First-principles data

compound	symmetry	case	theory	remark	result
rhombohedral SnSi3CGe3	R3m	point defect V_{Ge}^{0}, 32-atom cell, from the pure elements	SCAN	doubtful: it includes the strain energy of another functional's geometry	formation enthalpy 1.5 eV
TiMoC	P3m1	-	DFT (PBE)	-	density of electronic states g(E) within roughly 0.2 eV on either side of the Fermi level 0.621 states/eV per atom; average vF 2.001 10⁵ m/s; C11 396.9 GPa; C12 148.6 GPa; C13 113.3 GPa; C33 395.2 GPa
monoclinic Hg3Zn2SeTe4	Cm	point defect V_{Te}^{0} (site 4 of 4), 30-atom cell, from the pure elements	PW91	doubtful: it includes the strain energy of another functional's geometry	formation enthalpy 1.6 eV
hexagonal lithium thallium germanide (LiTlGe)	P63mc	(10-10) surface, 7.8 Å film	DFT (PBEsol)	-	density of electronic states g(E) within roughly 0.2 eV on either side of the Fermi level 0.328 states/eV per atom